DFT results

At the PBEsol level, a (100) slab of CoRuGeSi [P21, #4] (film 9.2 angstroms in thickness) shows a γ_surf of 2.20 J/m^2.

According to r2SCAN, a (11-20) slab of Zn2ScTe3H [P-6m2, #187] (film 5.8 angstroms in thickness) (remark: doubtful: it includes the strain energy of another functional's geometry) has a γ_surf of 0.20 J/m^2.

According to r2SCAN, a (10-10) slab of ZrSiC2 [P63mc, #186] (film 14.2 angstroms in thickness) has a γ_surf of 1.05 J/m^2.

At the rSCAN level, a (10-10) slab of hexagonal close-packed iridium (film 14.1 angstroms in thickness) (remark: doubtful: it includes the strain energy of another functional's geometry) shows a γ_surf of 2.46 J/m^2.

At the PBE level, a (11-20) slab of NiPd [P-6m2, #187] (film 5.4 angstroms in thickness) shows a γ_surf of 1.62 J/m^2.

According to WC, a (10-10) slab of L11 CuNi (film 5.8 angstroms in thickness) (remark: doubtful: it includes the strain energy of another functional's geometry) has a γ_surf of 2.27 J/m^2.

At the rVV10 level, a (10-10) slab of zirconium nitride (ZrN) [P63/mmc, #194] (film 5.5 angstroms in thickness) (remark: doubtful: it includes the strain energy of another functional's geometry) shows a γ_surf of 2.20 J/m^2.

At the PBE level, the (010) surface of HfTiCSi [Pmc21] (14.4 Å film) shows a γ_surf of 1.92 J/m^2.

According to PBE, a (100) slab of FeB-type titanium monosilicide (film 12.9 angstroms in thickness) (remark: doubtful: it includes the strain energy of another functional's geometry) has a γ_surf of 2.39 J/m^2.

According to PBEsol, the (010) surface of TaNbP2 [Pmm2] (11.6 Å film) has a γ_surf of 3.09 J/m^2.

At the rigid-ion Morse (force field) level, the (010) surface of Mg4ZnO5 [Immm] (8.4 Å film) shows a γ_surf of 1.09 J/m^2.

According to rigid-ion Morse (force field), a (010) slab of ordered Sn0.5Si0.5O2 [Cmmm, #65] (film 12.9 angstroms in thickness) has a γ_surf of 1.94 J/m^2.

According to PET-MAD-S 1.6 (machine-learned potential), the (001) surface of HfWO4 [P21] (5.2 Å film) has a γ_surf of 2.29 J/m^2.

According to MACE-MPA-0 (machine-learned potential), the (11-20) surface of alpha-LiGaO2 [R-3m] (5.8 Å film) has a γ_surf of 1.39 J/m^2.

At the r2SCAN level, a (11-20) slab of Be4CdS3Se2 [R3m, #160] (film 5.4 angstroms in thickness) shows a γ_surf of 0.44 J/m^2.

According to PBEsol, a (10-10) slab of wurtzite gallium antimonide (film 3.7 angstroms in thickness) has a γ_surf of 0.43 J/m^2.